- Ta monomer on Al(110): r²SCAN+rVV10 (remark: this method missed its lab check on barriers; the adatom is metastable, as it's lower once it enters or rearranges the surface; it may sink or react before it hops) hopping diffusion barrier in the easiest direction 2.500 eV
- Pb monomer on Rh(100): GGA-PBEsol (remark: the same calculation in r2SCAN+rVV10 missed its lab check on barriers) hopping diffusion barrier in the easiest direction 0.556 eV
- a single S adatom on Ag(111): GGA-PBEsol (remark: the same calculation in r2SCAN+rVV10 missed its lab check on barriers) hopping diffusion barrier in the easiest direction 0.207 eV
- Al monomer on Ir(100): RPBE (remark: the same calculation in r2SCAN+rVV10 missed its lab check on barriers) hopping diffusion barrier in the easiest direction 1.049 eV, barrier for exchange with a surface atom 1.312 eV
- one Fe atom adsorbed on Si(111) with each topmost Si atom capped by a single Cl: HSE06//r²SCAN+rVV10 (remark: the same calculation in r2SCAN+rVV10 missed its lab check on barriers; the adatom is metastable, as it's lower once it enters or rearranges the surface; it may sink or react before it hops) hopping diffusion barrier in the easiest direction 0.632 eV
- Cu monomer on Pt(100): r²SCAN+rVV10 (remark: this method missed its lab check on barriers) hopping diffusion barrier in the easiest direction 0.829 eV, barrier for exchange with a surface atom 0.796 eV
- one Ti adatom on the Cu(100) surface biaxially compressed by 1.5%: RPBE (remark: not checked against measurements) hopping diffusion barrier in the easiest direction 0.429 eV
- lone Ti atom adsorbed on Ru(0001) with both in-plane lattice constants expanded by 3%: RPBE (remark: not checked against measurements) hopping diffusion barrier in the easiest direction 0.351 eV
- a single Ni adatom on Mo(110) under 1.5% of biaxial tension: RPBE (remark: not checked against measurements) hopping diffusion barrier in the easiest direction 0.377 eV
- a single Nb adatom on Au(111): GGA-PBEsol (remark: the same calculation in r2SCAN+rVV10 missed its lab check on barriers; the adatom is metastable, as it's lower once it enters or rearranges the surface) hopping diffusion barrier in the easiest direction 0.057 eV, barrier for exchange with a surface atom 0.335 eV
- individual sodium atom adsorbed on TiN(111) with a full oxygen adlayer continuing the nitrogen sublattice: r²SCAN+rVV10 (remark: this method missed its lab check on barriers; an idealized termination) hopping diffusion barrier in the easiest direction 0.150 eV
- Sb monomer on W(211): r²SCAN+rVV10 (remark: this method missed its lab check on barriers; the program warned about an electronic state; the slab's magnetism may be an artefact) hopping diffusion barrier in the easiest direction 0.447 eV, hopping diffusion barrier in the second easiest direction 1.416 eV